Compound, Space group, Case, Theory, Remark, Result
BaAuAl2Ge, I4mm, 197Au Mössbauer spectrum, r2SCAN, -, gold quadrupole splitting Δ 0.48 mm/s; electric field gradient Vzz at Au 4.52 ×10²¹ V/m²; asymmetry parameter of the electric field gradient at Au 0.00
orthorhombic mercury beryllium selenide (HgBeSe2), Pna21, -, r2SCAN, -, electric field gradient Vzz at Hg 5.34 ×10²¹ V/m²; asymmetry parameter of the electric field gradient at Hg 0.56; Hg NQCC (absolute value) 50.0 MHz; highest zero-field quadrupole resonance frequency of the Hg nuclei 26.3 MHz
monoclinic KNiAl2(PO4)3·2H2O, C2/c, at 300 kelvin, r2SCAN+U, -, phonon frequency below which 50% of the heat is carried for a grain size of 100 nm 93 1/cm
hexagonal erbium iridium boride (ErIr3B2), P6/mmm, -, r2SCAN, -, B NQCC (absolute value) 0.335 MHz; highest zero-field quadrupole resonance frequency of the B nuclei 0.167 MHz
BiB3O6, Pca21, "interstitial B, in the growth that favours it most", r2SCAN with HSE06 band edges, further charges may be stable, defect formation energy with EF halfway between the VBM and CBM 2.72 eV
Cu3MnSe2S2, Cmm2, -, r2SCAN with spin–orbit coupling, -, MCA constant 0.11 MJ/m³; magnetic anisotropy energy (MAE) 0.12 meV per magnetic atom
tetragonal intermetallic Sc4MnPt5, P4/mmm, -, r2SCAN with spin–orbit coupling, -, manganese orbital moment m_orb for S ∥ c 0.008 μB; orbital moment μL of Mn for spins parallel to the a axis 0.013 μB
V2Cu3Sb4, P63/mmc, -, r2SCAN with spin–orbit coupling, -, MCA constant -0.10 MJ/m³; magnetic anisotropy energy (MAE) -0.054 meV per magnetic atom
orthorhombic lanthanum iron nitride (La2FeN3), Immm, -, r2SCAN with spin–orbit coupling, -, MCA constant 0.069 MJ/m³; magnetic anisotropy energy (MAE) 0.039 meV per magnetic atom
amorphous Ni45Hf31P24, -, -, r2SCAN, a learned potential made the glass; the density missed its lab check, Young modulus 137.870 GPa; mean coordination by solid-angle shells 11.103; mean bond length by solid-angle shells 2.665 Å
hexagonal intermetallic CaLa2Au6, P6/mmm, -, r2SCAN, -, electric field gradient Vzz at Au 32.7 ×10²¹ V/m²; asymmetry parameter of the electric field gradient at Au 0.21; Au NQCC (absolute value) 432 MHz; highest zero-field quadrupole resonance frequency of the Au nuclei 218 MHz
tetragonal magnesium beryllium sulfide (MgBeS2), I-42d, interstitial Mg (Mg_i), r2SCAN with HSE06 band edges, further charges may be stable, (+/2+) defect level above the top of the valence band 3.21 eV; (+/2+) defect level below the bottom of the conduction band 0.98 eV; (0/+) defect level above the top of the valence band 3.48 eV; (0/+) defect level below the bottom of the conduction band 0.70 eV
Hg3HfSe2Cl6, P-3m1, -, r2SCAN+rVV10, -, electric field gradient Vzz at Hg -55.6 ×10²¹ V/m²; asymmetry parameter of the electric field gradient at Hg 0.08; Hg NQCC (absolute value) 521 MHz; highest zero-field quadrupole resonance frequency of the Hg nuclei 261 MHz; electric field gradient Vzz at Hf 2.17 ×10²¹ V/m²
tetragonal intermetallic Ti6CoNi, I4/mmm, -, r2SCAN with spin–orbit coupling, -, MCA constant -0.014 MJ/m³; magnetic anisotropy energy (MAE) -0.011 meV per magnetic atom
orthorhombic intermetallic La6Fe2Cu, Immm, -, r2SCAN, -, magnetic Curie temperature 549 K
tetragonal Cd5OS4, I-4m2, "Cd-site vacancy (V_Cd), 4e site (0, 0, 0.22)", r2SCAN with HSE06 band edges, further charges may be stable, (2-/-) defect level above the top of the valence band 1.25 eV; (2-/-) defect level below the bottom of the conduction band 0.50 eV